Calculations on Fm-3m RbCl(110) on P2/c InTaO4(110) with r2SCAN+rVV10 with HSE06 band edges yield a valence offset (film less substrate) of 0.0358 eV and a conduction offset (film less substrate) of 0.969 eV.

Calculations on LaGa₂ (0001) [P6/mmm] on a CdSe (101̄0) [P6₃mc] substrate with r2SCAN+rVV10 (remark: this method failed a lab check: work of separation) yield a work of separation of 1.84 J/m².

With r2SCAN+rVV10 with HSE06 band edges, we obtain for the CuInSe₂ (101) [I4̄2d]/Ag₃AsSe₃ (112̄0) [R3c] heterojunction a valence offset (film less substrate) of -0.183 eV and a conduction offset (film less substrate) of -0.788 eV.

With r2SCAN+rVV10, we obtain for Mo₀.₅W₀.₅Te₂/PtSe₂ bilayer a binding energy of 16.2 meV/Å², a spacing of 3.65 Å and an interface dipole of -0.197 eV.

Calculations on Hg₃Li₄Sb in I4/mmm with r2SCAN+rVV10 yield a volume of 18.8 Å³ per atom.

With r2SCAN+rVV10 with HSE06 band edges, we obtain for P4/mbm Hf3Si2(100) on I-42m Cu2CdSiTe4(110) (remark: this method failed a lab check: a barrier's change between two metals on one substrate) an electron barrier of 0.650 eV and a hole barrier of 0.490 eV.

With r2SCAN+rVV10 with HSE06 band edges, we obtain for the SrWO₄ (001) [I4₁/a]/Rb₂PtC₂ (101̄0) [P3̄m1] heterojunction a valence offset (film less substrate) of -5.74 eV and a conduction offset (film less substrate) of -1.27 eV.

Calculations on the CaSnO₃ (011̄2) [R3̄]/ZnSiAs₂ (101) [I4̄2d] heterojunction with r2SCAN+rVV10 with HSE06 band edges yield a valence offset (film less substrate) of -3.04 eV and a conduction offset (film less substrate) of 0.0694 eV.

Calculations on ThRh₃ (110) [Pm3̄m] on a TlBr (110) [Pm3̄m] substrate with r2SCAN+rVV10 yield a shortest distance across of 2.51 Å and an interface dipole of 0.0605 eV.

Calculations on GaS on MgAl2Se4 with r2SCAN+rVV10 with HSE06 band edges (remark: this method failed a lab check: barrier for holes) yield a hole barrier from the lower sheet into the upper of 1.42 eV.

Calculations on Ca-terminated CaSnO₃ (010) covered by Pd (001) with r2SCAN+rVV10 (remark: this method failed a lab check: a work of adhesion's change between two substrates) yield a work of separation of 1.24 J/m², a work of adhesion (at most twice the metal's surface energy) of 1.24 J/m² and a contact angle of 114 degrees.

With r2SCAN+rVV10 with HSE06 band edges, we obtain for the SrZnO₂ (001) [Pnma]/MnF₂ (101) [P4₂/mnm] heterojunction a valence offset (film less substrate) of -0.192 eV and a conduction offset (film less substrate) of -1.15 eV.

With r2SCAN+rVV10, we obtain for LiGa (110) [Fd3̄m] on a Cu (110) [Fm3̄m] substrate, fit 4 a work of separation of 2.36 J/m², a shortest distance across of 2.42 Å and a contact potential of -0.448 eV.

With r2SCAN+rVV10, we obtain for NbN (100) [Fm3̄m] on a WB₂ (101̄2) [P6₃/mmc] substrate a work of separation of 3.48 J/m², a shortest distance across of 2.12 Å and a contact potential of -1.49 eV.

With r2SCAN+rVV10, we obtain for P4/mmm NbIr(110) on Fm-3m BaO(100) (remark: this method failed a lab check: work of separation) a work of separation of 2.36 J/m².

With r2SCAN+rVV10, we obtain for bilayer TiNI a work of separation of 0.275 J/m², a shear stiffness of 16.2 GPa/nm and a gap between the layers' outermost nuclei of 3.25 Å.